Calculated properties

Q: What does PBEsol give for Sb substituting for Sn in SnGe3 in P3m1 (25% Sb) (remark: doubtful)?
A: The density of states within about 0.4 eV of the Fermi energy is 0.231 states/eV per atom.

Q: What does r2SCAN give for the (010) surface of FeNiB2 in Pmn21 (5.1 Å film) (remark: doubtful: it includes the strain energy of another functional's geometry)?
A: The surface energy σ is 2.6 J/m^2.

Q: What does HSE06 give for a sheet of BiSbTe3?
A: The conduction band minimum below the vacuum level is 4.4 eV.

Task: estimate the LDA result for Br at the S position (BrS) in 1T-tantalum disulfide (1-in-18 replacement) (remark: doubtful: it includes the strain energy of another functional's geometry).
Answer: energy of substitution -0.3 eV

Q: What does r2SCAN give for a neutral P-site vacancy (VP) in In$_4$N$_2$PSb in P1, No. 1 (32-atom cell, chemical potentials of the pure elements)?
A: The formation energy is 0.0 eV.

Task: estimate the PBE result for the half-Heusler BiCoZr(110) surface (6.6 Å thin film).
Answer: surface energy σ 1.5 J/m^2

Task: estimate the r2SCAN result for Ga$_4$Al$_2$In$_2$As$_5$N$_3$ in Pm, No. 6.
Answer: formation energy per atom -0.3 eV atom⁻¹

Task: estimate the PBEsol result for a sheet of Al2Ga2Te2SeS (remark: doubtful).
Answer: ionization potential (IP) 5.0 eV

Q: What does LDA give for the (11-20) surface of Zr2CN in R-3m (9.8 Å film)?
A: The E$_{vac}$ − E$_F$ is 3.4 eV.

Q: What does PBE+D3(BJ) give for Ge at the Ga position (GeGa) (next to 4 N) in AlGa$_2$N$_2$P in P3m1, No. 156 (doped with 25% germanium)?
A: The density of states within about 0.4 eV of the Fermi energy is 0.121 states/eV per atom.

Task: estimate the HSE06 result for a sheet of WSeTe in P63mc (2 layers) (remark: doubtful).
Answer: conduction band minimum below the vacuum level 3.1 eV

Q: What does PBEsol give for Rb$_2$BrI in P4/mmm, No. 123?
A: The static ε$_r$ is 8.

Q: What does HSE06@PBE give for the (11-20) surface of MgZn2Te3 in P3m1 (4.4 Å film)?
A: The calculated bandgap energy is 3.3 eV.

Q: What does PBEsol give for TiZr$_2$N$_3$ in P$\bar{3}$m1, No. 164?
A: The lattice constant a is 3.148 Å and the length of lattice vector c is 7.670 Å.

Q: What does PET-OMat-S (machine-learned potential) give for Cd substituting for Al in wurtzite AlN in P63mc (1 in 18)?
A: The energy of substitution is 5.4 eV.

Task: estimate the rev-vdW-DF2 result for the (001) surface of PdNiSi2 in P21/m (11.7 Å film) (remark: doubtful: the k-mesh, or the interpolation on it, may be too coarse).
Answer: density of states within about 0.2 eV of the Fermi energy 0.410 states/eV per atom

Task: estimate the r2SCAN result for TaNb in Pm-3m.
Answer: density of states within about 0.4 eV of the Fermi energy 1.319 states/eV per atom, Hill shear modulus 51.66 GPa, Young's modulus E in the Hill approximation 142.2 GPa, mixing enthalpy (reference states: Nb and Ta, both in space group Im$\bar{3}$m) 5.883 meV per atom, polycrystalline Poisson's ratio ν (Hill average) 0.377 and longitudinal wave velocity of the polycrystalline aggregate 4.572 km s⁻¹

Task: estimate the HSE06 result for Se at the As position (SeAs) (site 1 of 2) in Al$_7$P$_2$As$_2$Sb$_3$ in Cm, No. 8 (1-in-6 replacement).
Answer: calculated largest spacing between adjacent energy levels near the Fermi level 0.586 eV and maximum spin magnetic moment on a single atom 0.026 Bohr magnetons

Q: What does r2SCAN+D4 give for an isolated sheet of arsenolamprite (arsenic) (2 ML)?
A: The conduction band minimum below the vacuum level is 4.0 eV.

Q: What does r2SCAN give for NaLiTi4O8 in F-43m (remark: doubtful: it includes the strain energy of another functional's geometry)?
A: The mixing enthalpy with respect to I41/amd LiTi$_2$O$_4$ and I41/amd NaTi$_2$O$_4$ is 7.011 meV per atom.

Q: What does optB88-vdW give for an isolated sheet of GeBiInTe$_4$ in R3m, No. 160 (2 ML) (remark: doubtful)?
A: The E$_{vac}$ − E$_F$ is 5.4 eV.

Task: estimate the PBEsol result for F substituting for O (4-fold site) in Sr2ZrTiO6 in I4/m (8.33% F).
Answer: lattice constant a 5.642 Å, length of lattice vector c 8.092 Å, mean dopant-site bond length (CN = 2) 2.175 Å and relative change in mean atomic volume 1.292 %

Task: estimate the PBEsol result for the Ni$_2$GeSi(010) surface in P2$_1$/m, No. 11 (8.4 Å thin film).
Answer: surface energy σ 1.9 J/m^2

Q: What does RPBE give for a neutral C interstitial in Rb2SbBr6 in Fm-3m (36-atom cell) (remark: doubtful)?
A: The density of states within about 0.4 eV of the Fermi energy is 0.175 states/eV per atom.

Q: What does r2SCAN+D4 give for bismuth telluride in R$\bar{3}$m, No. 166?
A: The calculated minimum direct band gap is 0.464 eV.
Experimentally, it has a smallest direct gap of 0.18 eV.

Q: What does PBE+D3(BJ) give for an isolated sheet of PtPBr in P3m1, No. 156 (3 ML)?
A: The mean distance to the closest neighbouring atom is 2.483 Å, the thickness d from the bottommost to the topmost atom is 15.08 Å and the average spacing between adjacent layers is 6.016 Å.

Q: What does PBEsol+D3(BJ) give for Sb at the Se position (SbSe) in Bi$_2$Te$_2$Se in R$\bar{3}$m, No. 166 (-1% biaxial strain in the (0001) plane (indexed on the ordered cell), 14.3% Sb doping)?
A: The calculated gap between the highest occupied and lowest unoccupied levels is 0.000 eV.

Q: What does HSEsol give for GeBiSbSe4 in R3m (remark: doubtful: the step to a band edge, which was taken from another method's bands, may not hold here)?
A: The calculated minimum direct band gap is 0.294 eV.

Q: What does PBEsol give for the (110) surface of Mn2IrGe in F-43m (6.2 Å film)?
A: The mean distance to the closest neighbouring atom is 2.492 Å, the film thickness measured between the outermost atomic centers is 4.564 Å and the min. internuclear distance is 2.453 Å.

Task: estimate the PBEsol result for a neutral Si-site vacancy (VSi) (site 1 of 2) in ZnMgSi$_2$N$_4$ in Pc, No. 7 (32-atom simulation cell).
Answer: maximum spin magnetic moment on a single atom 0.520 Bohr magnetons

Task: estimate the revTPSS result for Ru at the Co position (RuCo) in NiCoSi$_4$ in P4/mmm, No. 123 (1-in-4 replacement).
Answer: density of states within about 0.4 eV of the Fermi energy 0.232 states/eV per atom

Task: estimate the vdW-DF-C09 result for In at the vanadium position (In$_{\mathrm{V}}$) in rutile vanadium dioxide in P4$_2$/mnm, No. 136 (1-in-8 replacement).
Answer: density of states within about 0.4 eV of the Fermi energy 0.446 states/eV per atom, spin polarization near E$_F$ 77.11 %, net spin magnetisation per cell 6 Bohr magnetons and maximum spin magnetic moment on a single atom 1.046 Bohr magnetons